We ran DFT-r2SCAN on CaLa5Sn3 (P63/mcm) and found that its mass per unit volume is 6.24 g/cm3, its energy relative to the most stable decomposition products is 16 meV/atom, its cohesive energy E_c is 4.23 eV per atom and its total DOS at the Fermi energy is 0.56 per eV per atom. When NiGe2 (Fm-3m) is calculated with DFT-r2SCAN, the mass per unit volume is 7.38 g/cm3, the energy relative to the most stable decomposition products is 59 meV/atom, the cohesive energy E_c is 4.24 eV per atom and the total DOS at the Fermi energy is 0.34 per eV per atom. We ran DFT-HSE06 on Y15Ag16SbSe32 (No. 1) and found that its mass per unit volume is 5.90 g/cm3 and its energy relative to the most stable decomposition products is 11 meV/atom. When ZrNi2Si3 (No. 139) is calculated with DFT-PBEsol, the mass per unit volume is 5.88 g/cm3, the energy relative to the most stable decomposition products is -5 meV/atom and the total DOS at the Fermi energy is 0.36 per eV per atom. When MgZr2N3 (No. 62) is calculated with DFT-r2SCAN, the mass per unit volume is 5.96 g/cm3, the energy relative to the most stable decomposition products is 5 meV/atom, the cohesive energy E_c is 6.31 eV per atom and the total DOS at the Fermi energy is 0.16 per eV per atom. When K2Pt3SnSe6 (No. 166) is calculated with r2SCAN+rVV10, the mass per unit volume is 6.78 g/cm3, the energy relative to the most stable decomposition products is 26 meV/atom and the cohesive energy E_c is 4.06 eV per atom. When Zr6FeAl2 (No. 189) is calculated with DFT-r2SCAN, the mass per unit volume is 5.98 g/cm3, the energy relative to the most stable decomposition products is 39 meV/atom, the cohesive energy E_c is 5.38 eV per atom and the total DOS at the Fermi energy is 0.98 per eV per atom. When CuBeGaSe3 (No. 20) is calculated with DFT-r2SCAN, the mass per unit volume is 5.19 g/cm3, the energy relative to the most stable decomposition products is 25 meV/atom and the cohesive energy E_c is 3.69 eV per atom. When BaAu2Sb2 (No. 11) is calculated with r2SCAN+rVV10, the mass per unit volume is 9.80 g/cm3, the energy relative to the most stable decomposition products is -15 meV/atom, the cohesive energy E_c is 3.76 eV per atom and the total DOS at the Fermi energy is 0.37 per eV per atom. When Pd4Cu3Ga2 (No. 164) is calculated with DFT-r2SCAN, the mass per unit volume is 10.34 g/cm3, the energy relative to the most stable decomposition products is 25 meV/atom, the cohesive energy E_c is 4.17 eV per atom and the total DOS at the Fermi energy is 0.19 per eV per atom. When Cs2MnCl5 (P4/mmm) is calculated with r2SCAN+U+rVV10, the mass per unit volume is 3.20 g/cm3 and the energy relative to the most stable decomposition products is 4 meV/atom. We ran DFT-r2SCAN on TlNi3S3 (No. 148) and found that its mass per unit volume is 6.04 g/cm3, its energy relative to the most stable decomposition products is 57 meV/atom, its cohesive energy E_c is 3.95 eV per atom and its total DOS at the Fermi energy is 0.62 per eV per atom. When CsRu2S2 (I4/mmm) is calculated with DFT-r2SCAN, the mass per unit volume is 6.13 g/cm3, the energy relative to the most stable decomposition products is -22 meV/atom, the cohesive energy E_c is 4.54 eV per atom and the total DOS at the Fermi energy is 0.26 per eV per atom. We ran DFT-r2SCAN on Ca2Au5Zn5 (No. 47) and found that its mass per unit volume is 10.32 g/cm3, its energy relative to the most stable decomposition products is 17 meV/atom, its cohesive energy E_c is 2.88 eV per atom and its total DOS at the Fermi energy is 0.37 per eV per atom. When Nd2O2(O2) (No. 12) is calculated with DFT-r2SCAN, the mass per unit volume is 6.70 g/cm3 and the energy relative to the most stable decomposition products is -59 meV/atom. When Li3Ga7 (No. 166) is calculated with DFT-r2SCAN, the mass per unit volume is 4.82 g/cm3, the energy relative to the most stable decomposition products is 35 meV/atom, the cohesive energy E_c is 2.70 eV per atom and the total DOS at the Fermi energy is 0.36 per eV per atom. We ran DFT-PBEsol on RhPdPb4 (No. 97) and found that its mass per unit volume is 12.93 g/cm3, its energy relative to the most stable decomposition products is 9 meV/atom and its total DOS at the Fermi energy is 0.55 per eV per atom. We ran DFT-r2SCAN on Lu2Ni2GaGe3 (No. 71) and found that its mass per unit volume is 9.35 g/cm3, its energy relative to the most stable decomposition products is -22 meV/atom, its cohesive energy E_c is 4.75 eV per atom and its total DOS at the Fermi energy is 0.29 per eV per atom. When Hg8Cd23OsTe32 (No. 16) is calculated with r2SCAN+rVV10, the mass per unit volume is 6.39 g/cm3, the energy relative to the most stable decomposition products is 56 meV/atom, the cohesive energy E_c is 2.32 eV per atom and the total DOS at the Fermi energy is 0.00 per eV per atom. When Ru7B3 (No. 186) is calculated with DFT (LDA), the mass per unit volume is 11.18 g/cm3, the energy relative to the most stable decomposition products is 83 meV/atom and the total DOS at the Fermi energy is 0.83 per eV per atom. As measured, it has a density of 10.789 g/cm³ (X-ray). We ran DFT-r2SCAN on Heusler ScAu2Al and found that its mass per unit volume is 11.01 g/cm3, its energy relative to the most stable decomposition products is 30 meV/atom, its cohesive energy E_c is 4.35 eV per atom and its total DOS at the Fermi energy is 0.44 per eV per atom. We ran r2SCAN+rVV10 on Cu2ZnGeTe2S2 (No. 5) and found that its mass per unit volume is 5.46 g/cm3, its energy relative to the most stable decomposition products is 56 meV/atom and its cohesive energy E_c is 3.50 eV per atom. We ran r2SCAN+rVV10 on Sr4Mg3Al5 (No. 194) and found that its mass per unit volume is 2.97 g/cm3, its energy relative to the most stable decomposition products is 11 meV/atom, its cohesive energy E_c is 2.88 eV per atom and its total DOS at the Fermi energy is 0.42 per eV per atom. When La2BiTe (No. 141) is calculated with DFT-PBEsol, the mass per unit volume is 7.51 g/cm3, the energy relative to the most stable decomposition products is -3 meV/atom and the total DOS at the Fermi energy is 0.49 per eV per atom.